* cubic BaZrO3 (space group Pm-3m), Cs substituting for Ba, 1 in 8: DFT-r2SCAN energy of substitution 5.22 eV
* tetragonal V2Ir3Al (space group #123), substitutional Cd on the Al site (Cd_{Al}), 1 of 4 replaced: DFT-PBEsol (remark: doubtful) energy of substitution 2.64 eV
* monoclinic Sr3Ag8In3 (space group #12), substitutional Sn on the In site (SnIn) (next to 6 Ag and 2 In), 1 of 6 replaced: DFT-HSE06 (remark: doubtful: it includes the strain energy of another functional's geometry) energy of substitution 0.03 eV
* tetragonal BaSnTi2O6 (space group #99), substitutional N on the O site (NO) (site 4 of 4), 1 of 24 replaced: SevenNet-0 (machine-learned potential) energy of substitution 3.74 eV
* BaAu3Ge (space group C2/m), As substituting for Ge, 1 in 6: DFT-PBEsol energy of substitution 0.10 eV
* L12 VIr3, substitutional Mg on the vanadium site (Mg_{V}), 1 of 8 replaced: rev-vdW-DF2 (remark: doubtful: it includes the strain energy of another functional's geometry) energy of substitution 0.73 eV
* monoclinic Sn3Ge6Si (space group #8), substitutional Pb on the Sn site (PbSn) (site 1 of 3), 1 of 9 replaced: SOGGA (remark: doubtful: it includes the strain energy of another functional's geometry) energy of substitution 0.69 eV
* CdPSe2S, substitutional Br on the Se site (BrSe) in a sheet, 1 of 12 replaced: DFT-HSE06 (remark: doubtful) energy of substitution 0.76 eV
* trigonal Zr2O (space group #164), substitutional N on the O site (NO), 1 of 9 replaced: DFT-PBEsol energy of substitution 1.43 eV
* monoclinic Zr5AlPb2 (space group #15), substitutional Sn on the Al site (SnAl), 1 of 4 replaced: r2SCAN+SOC (remark: doubtful: it includes the strain energy of another functional's geometry) energy of substitution -0.29 eV
* tetragonal Ta2VRh (space group #131), substitutional Sc on the Ta site (Sc_{Ta}), 1 of 16 replaced: DFT-HSE06 energy of substitution 0.40 eV
* monoclinic Cd3PCl3 (space group #6), substitutional Li on the Cd site (LiCd) (site 2 of 3), 1 of 12 replaced: PET-OMat-S (machine-learned potential) energy of substitution -0.78 eV
* triclinic Cu4In3AlSe8 (space group #1), substitutional Zn on the In site (ZnIn) (site 1 of 3), 1 of 6 replaced: DFT (LDA) (remark: doubtful: it includes the strain energy of another functional's geometry) energy of substitution 0.02 eV
* c-Zr3N4 (space group #220), substitutional Ca on the Zr site (CaZr), 1 of 12 replaced: DFT-PBEsol (remark: doubtful) energy of substitution 3.88 eV
* monoclinic CaCu8Zn4 (space group #12), substitutional In on the Zn site (InZn), 1 of 8 replaced: MACE-MPA-0 (machine-learned potential) energy of substitution 0.56 eV
* triclinic Ti3Al7 (space group #2), substitutional In on the Al site (InAl) (site 3 of 4), 1 of 21 replaced: DFT-HSE06 energy of substitution 0.79 eV
* monoclinic Cd2Sn2P3Sb (space group #5), substitutional Se on the P site (SeP) (site 2 of 2), 1 of 12 replaced: BEEF-vdW (remark: doubtful) energy of substitution -0.32 eV
* monoclinic Y3Zn4Al7 (space group #12), substitutional Ga on the Zn site (GaZn) (9-fold site), 1 of 12 replaced: PET-OMat-S (machine-learned potential) energy of substitution -0.08 eV
* Heusler NbCo2Al (space group Fm-3m), Ge substituting for Al, 1 in 8: DFT-PBEsol energy of substitution 0.57 eV
* rhombohedral Ca2Pd6Si (space group #166), substitutional Sn on the Si site (SnSi), 1 of 4 replaced: DFT-HSE06 energy of substitution 1.53 eV
* trigonal In2Al4P3As3 (space group #156), substitutional Ge on the In site (GeIn) (next to 3 As and 1 P), 1 of 8 replaced: r2SCAN+D3(BJ)-ATM energy of substitution 1.25 eV
* rhombohedral KSr2InBr6 (space group #146), substitutional I on the Br site (IBr) (site 1 of 2), 1 of 18 replaced: DFT-HSE06 energy of substitution 0.56 eV
* cubic K2ZrTaO6 (space group #225), substitutional Nb on the Zr site (NbZr), 1 of 4 replaced: DFT-r2SCAN energy of substitution -0.45 eV
* triclinic SrAg2GeS3Se (space group #1), substitutional P on the S site (PS) (site 3 of 3), 1 of 12 replaced: PET-OMat-S+D3(BJ) (machine-learned potential) energy of substitution 1.50 eV